Computed values

Compound, System, Method, Remark, Result
free pair of neutral hydrogen and argon atoms, "lowest state found, impact parameter b = 0, vs. E_cm", scalar-relativistic MP2, not checked against measurements, minimum approach distance at an energy of 1 eV 1.707 Å; minimum approach distance at an energy of 3 eV 1.294 Å; minimum approach distance at an energy of 10 eV 0.893 Å; minimum approach distance at an energy of 30 eV 0.654 Å; minimum approach distance at an energy of 100 eV 0.4356 Å; minimum approach distance at an energy of 300 eV 0.2562 Å
an isolated pair of neutral Be and Ca atoms, "lowest electronic state found, head-on collision, by centre-of-mass energy", scalar-relativistic Hartree-Fock, not checked against measurements, minimum approach distance at an energy of 1 eV 2.341 Å; minimum approach distance at an energy of 3 eV 1.902 Å; minimum approach distance at an energy of 10 eV 1.337 Å; minimum approach distance at an energy of 30 eV 1.002 Å; minimum approach distance at an energy of 100 eV 0.710 Å; minimum approach distance at an energy of 300 eV 0.4627 Å
free pair of neutral manganese and iridium atoms, "lowest state found, impact parameter b = 0, vs. E_cm", scalar-relativistic LDA, "not checked against measurements; lacks spin-orbit coupling, which matters here", minimum approach distance at an energy of 1 eV 1.581 Å; minimum approach distance at an energy of 3 eV 1.530 Å; minimum approach distance at an energy of 10 eV 1.416 Å; minimum approach distance at an energy of 30 eV 1.261 Å; minimum approach distance at an energy of 100 eV 1.053 Å
free pair of neutral boron and chlorine atoms, "lowest state found, impact parameter b = 0, vs. E_cm", scalar-relativistic PBE0, not checked against measurements, minimum approach distance at an energy of 1000 eV 0.2893 Å; minimum approach distance at an energy of 3000 eV 0.1617 Å
free pair of neutral silver and rhenium atoms, "lowest state found, impact parameter b = 0, vs. E_cm", scalar-relativistic LDA, "not checked against measurements; lacks spin-orbit coupling, which matters here", minimum approach distance at an energy of 1 eV 2.003 Å; minimum approach distance at an energy of 3 eV 1.895 Å; minimum approach distance at an energy of 10 eV 1.695 Å; minimum approach distance at an energy of 30 eV 1.463 Å; minimum approach distance at an energy of 100 eV 1.196 Å
free pair of neutral zirconium and niobium atoms, "lowest state found, impact parameter b = 0, vs. E_cm", scalar-relativistic PBE0, not checked against measurements, minimum approach distance at an energy of 1000 eV 0.656 Å; minimum approach distance at an energy of 3000 eV 0.468 Å
free pair of neutral germanium and xenon atoms, "lowest state found, impact parameter b = 0, vs. E_cm", scalar-relativistic Hartree-Fock, not checked against measurements, minimum approach distance at an energy of 1000 eV 0.666 Å; minimum approach distance at an energy of 3000 eV 0.470 Å
free pair of neutral chromium and indium atoms, "lowest state found, impact parameter b = 0, vs. E_cm", scalar-relativistic r2SCAN, not checked against measurements, minimum approach distance at an energy of 1000 eV 0.608 Å; minimum approach distance at an energy of 3000 eV 0.4271 Å